formula & space group & case & theory & mean distance to the nearest neighbour [Å] & distance between the film's outermost nuclei [Å] & shortest distance between two atoms [Å] \\
\hline
(100)-oriented monoclinic Na$_{3}$VBr$_{6}$ surface & C2 & slab thickness = 13.4 Å & r²SCAN & 2.641 & 13.21 & 2.446 \\